{"formula": "La2Rh2Pd(101) slab", "sg": "#127", "case": "thickness t = 12.0 Å", "xc": "PET-MAD-S 1.6 (machine-learned potential)", "remark": "doubtful: the cells may differ in a second way, such as a distortion that only some of them made, so their differences needn't come from the stated change", "surface energy [J/m²]": 1.02}
{"formula": "HfTaNb(100) slab", "sg": "#107", "case": "thickness t = 6.7 Å", "xc": "DFT (r2SCAN)", "surface energy [J/m²]": 2.26}
{"formula": "Ti2Si(10-10) slab", "sg": "#189", "case": "thickness t = 17.7 Å", "xc": "MACE-MPA-0 (machine-learned potential)", "surface energy [J/m²]": 2.13}
{"formula": "Ge6TeSe5(010) slab", "sg": "#8", "case": "thickness t = 11.9 Å", "xc": "SevenNet-0 (machine-learned potential)", "surface energy [J/m²]": 0.20}
{"formula": "SrMgH4(010) slab", "sg": "#36", "case": "thickness t = 19.9 Å", "xc": "DFT (PBEsol)", "surface energy [J/m²]": 0.38}
{"formula": "Pb5SSe4(100) slab", "sg": "#87", "case": "thickness t = 9.6 Å", "xc": "DFT (PBEsol)", "surface energy [J/m²]": 0.35}
{"formula": "Hg2ZnSTe2(11-20) slab", "sg": "#156", "case": "thickness t = 4.4 Å", "xc": "DFT (r2SCAN)", "surface energy [J/m²]": 0.14}
{"formula": "HfNiSi(10-11) slab", "sg": "#166", "case": "thickness t = 7.0 Å", "xc": "r2SCAN+rVV10", "surface energy [J/m²]": 2.34}
{"formula": "Mg6AgAl(100) slab", "sg": "#139", "case": "thickness t = 4.5 Å", "xc": "hybrid DFT (HSE06)", "remark": "doubtful: it includes the strain energy of another functional's geometry", "surface energy [J/m²]": 0.77}
{"formula": "W4MoSi10(100) slab", "sg": "#12", "case": "thickness t = 8.3 Å", "xc": "MACE-MPA-0 (machine-learned potential)", "surface energy [J/m²]": 2.32}
{"formula": "δ′-Ti2N(101) slab", "case": "thickness t = 7.4 Å", "xc": "r2SCAN+rVV10", "remark": "doubtful: it includes the strain energy of another functional's geometry", "surface energy [J/m²]": 2.85}
{"formula": "Cu2Zn3(100) slab", "sg": "#43", "case": "thickness t = 8.7 Å", "xc": "DFT (r2SCAN)", "surface energy [J/m²]": 1.08}
{"formula": "Hf2Sb(001) slab", "sg": "#139", "case": "thickness t = 9.4 Å", "xc": "hybrid DFT (HSE06)", "remark": "doubtful: it includes the strain energy of another functional's geometry", "surface energy [J/m²]": 2.55}
{"formula": "ScSbTe(100) slab", "sg": "#62", "case": "thickness t = 15.0 Å", "xc": "DFT (r2SCAN)", "surface energy [J/m²]": 0.89}
{"formula": "MoPt2(110) slab", "sg": "#71", "case": "thickness t = 11.3 Å", "xc": "DFT (r2SCAN)", "surface energy [J/m²]": 2.17}
{"formula": "L12 FePd3(311) slab", "case": "thickness t = 6.9 Å", "xc": "DFT (r2SCAN)", "surface energy [J/m²]": 1.83}
{"formula": "Co3Ga", "sg": "I4/mmm", "case": "(100) surface, 3.6 Å film", "xc": "r2SCAN+rVV10", "surface energy [J/m²]": 2.24}
{"formula": "Ba3Pd2Ge4(110) slab", "sg": "#12", "case": "thickness t = 11.9 Å", "xc": "MACE-MPA-0 (machine-learned potential)", "surface energy [J/m²]": 0.62}
{"formula": "La2Cu6P3(10-10) slab", "sg": "#189", "case": "thickness t = 12.4 Å", "xc": "BEEF-vdW", "remark": "doubtful: it includes the strain energy of another functional's geometry", "surface energy [J/m²]": 1.00}
{"formula": "Cu3Au-type VIr3(311) slab", "case": "thickness t = 4.6 Å", "xc": "DFT (PBEsol)", "remark": "doubtful: this method may have relaxed the cell to another structure than the given one", "surface energy [J/m²]": 3.48}
{"formula": "Hf3Zn2(101) slab", "sg": "#123", "case": "thickness t = 9.5 Å", "xc": "DFT (PBEsol)", "surface energy [J/m²]": 2.05}
{"formula": "V2Pd(100) slab", "sg": "#129", "case": "thickness t = 4.4 Å", "xc": "PET-OMat-S (machine-learned potential)", "surface energy [J/m²]": 2.08}
{"formula": "TiPt3Si6", "sg": "P3m1", "case": "(11-20) surface, 7.6 Å film", "xc": "r2SCAN+SOC", "remark": "doubtful: it includes the strain energy of another functional's geometry", "surface energy [J/m²]": 1.37}
{"formula": "Ta4W2Mo3(10-10) slab", "sg": "#164", "case": "thickness t = 7.8 Å", "xc": "SevenNet-l3i5 (machine-learned potential)", "surface energy [J/m²]": 3.23}
{"formula": "BaTiV2O8(10-10) slab", "sg": "#164", "case": "thickness t = 14.3 Å", "xc": "DFT (PBEsol)", "surface energy [J/m²]": 1.12}
{"formula": "Ir3Ni(100) slab", "sg": "#139", "case": "thickness t = 9.4 Å", "xc": "optPBE-vdW", "remark": "doubtful: it includes the strain energy of another functional's geometry", "surface energy [J/m²]": 2.82}
{"formula": "InGeBr3(10-10) slab", "sg": "#148", "case": "thickness t = 8.4 Å", "xc": "DFT (r2SCAN)", "remark": "doubtful: it includes the strain energy of another functional's geometry", "surface energy [J/m²]": 0.03}
{"formula": "RbHS(11-20) slab", "sg": "#160", "case": "thickness t = 10.3 Å", "xc": "DFT (r2SCAN)", "surface energy [J/m²]": 0.21}
{"formula": "Ni2As", "sg": "Fm-3m", "case": "(111) surface, 6.2 Å film", "xc": "HSEsol", "remark": "doubtful: it includes the strain energy of another functional's geometry", "surface energy [J/m²]": 0.63}
{"formula": "BaYPt2(110) slab", "sg": "#123", "case": "thickness t = 7.5 Å", "xc": "PET-OMAD-S (machine-learned potential)", "surface energy [J/m²]": 0.72}
{"formula": "ZrTi2Ni9(0001) slab", "sg": "#166", "case": "thickness t = 18.7 Å", "xc": "r2SCAN+SOC", "surface energy [J/m²]": 2.47}
{"formula": "Ti2NbCN2", "sg": "I4mm", "case": "(110) surface, 10.7 Å film", "xc": "DFT (r2SCAN)", "surface energy [J/m²]": 1.54}